Computed values

compound, case, theory, remark, result
free-standing (112) slab of tetragonal (P42/nmc) HfO2 with 8 cation layers, "(a, b, c) = (3.6, 3.6, 5.2) Å for indexing, 2:1 F-for-O exchange on both faces, 2 O replaced per face per 36 Å² cell", r²SCAN+rVV10, the same calculation in HSE06 missed its lab check; it may have no barrier to the lower form; only metastable; the k-mesh can miss a band edge, ionization energy from the bulk VBM at the surface with the higher vacuum level 9.56 eV; ionization energy from the bulk VBM at the surface with the lower vacuum level 9.53 eV
"freestanding ZrO2 membrane with (111) faces and 4 cation layers, derived from the centrosymmetric Pbcn polymorph", "hkl relative to a 5.0 Å × 5.6 Å × 5.2 Å cell, unpassivated", r²SCAN+rVV10, not checked against measurements; the Pbcn crystal isn't quite a minimum; it may have no barrier to the lower form; only metastable; the k-mesh can miss a band edge, two-surface average ionization energy (IE) 7.05 eV; E_ea averaged over the two sides 2.62 eV; calculated E_gap (counting any surface states) 4.44 eV
"substrate-free Hf0.5Zr0.5O2 film 5 cation layers thick, cut parallel to the (111) plane of the monoclinic P21/c crystal", "alternating Hf and Zr planes, 2 O per surface per 49 Å² cell replaced by 2 F each", r²SCAN+rVV10, not checked against measurements; the k-mesh can miss a band edge, E_vac − E_VBM at the surface with the higher E_vac 8.51 eV; IP (surface with the lower vacuum level) 8.45 eV; electron affinity χ on the side with the higher vacuum level 4.10 eV; depth of the conduction band minimum below the lower of the two surface vacuum levels 4.05 eV; calculated E_gap (counting any surface states) 4.41 eV